Simulation summary

At the r2SCAN+rVV10 level, a surface S atom (bonded to Zn, and to Mo of the adsorbate; accepting 2 H bonds from S; 0.2 Å below the adsorbate-free surface's top heavy atom) beside the adsorbed product of the step S-H* + MoO2Cl2 → S-MoO2Cl* + HCl on zinc-blende ZnS(110), with one H2S for each top Zn, a third of them split into SH and H (adsorbate coverage of 0.82 per nm²) (remark: the surface is metastable, as it has a lower form; the product may have lower forms) shows a bond length S-Zn of 2.34 Å, a bond length S-Mo (to the adsorbate) of 2.25 Å and a shortest hydrogen-bond length from H to its acceptor (accepted from S) of 2.47 Å.